PBEsol run on As1 Cu4 in I4/m, tetragonal, ε = +2.4% along [110], all other strain components zero finished: calculated bandgap energy = 0.00 eV
HSE06 run on Cu2 Ge1 Si1 Zn4 in P6̄m2, hexagonal finished: calculated bandgap energy = 0.00 eV
HSE06 run on N3 Ti2 Zr2 in C2/m, monoclinic finished: calculated bandgap energy = 0.00 eV
DD-RSH-CAM run on Ga3 Ge2 O14 Sb1 Sr3 in P321, trigonal, biaxial ε_∥ = +1.5%, (0001) plane finished: calculated bandgap energy = 7.03 eV
HSE06 run on Cs1 Cu1 K4 O2 Se1 in P4/mmm, tetragonal, uniaxially strained by +0.75% along [001] finished: calculated bandgap energy = 2.55 eV
LAK run on In2Al2NAs3 in P3m1 finished: calculated bandgap energy = 0.00 eV
PBEsol+DMFT run on Mg2 Ti2 Zr1 in I4/mmm, tetragonal finished: calculated bandgap energy = 0.00 eV
optB88-vdW run on Hf1 Mo2 N1 in P4/nmm, tetragonal finished: calculated bandgap energy = 0.00 eV
LDA run on Cu2 Ga2 S1 Se3 in C2, monoclinic, under an applied pressure of 4 GPa finished: calculated bandgap energy = 0.47 eV [expt.: CuGaS0.5Se1.5 (alloy, I-42d) at ambient pressure: optical gap = 1.67 eV (absorption)]
HSE06 run on Hf3 N4 Sc2 in P3̄m1, trigonal finished: calculated bandgap energy = 0.00 eV
HSE06 run on C6 Si3 Ta2 Ti1 in P3m1, trigonal finished: calculated bandgap energy = 0.00 eV
optB88-vdW run on Ge3 N8 Si1 Sn2 in R3m, rhombohedral, ε = +1.5% along [0001], all other strain components zero finished: calculated bandgap energy = 1.32 eV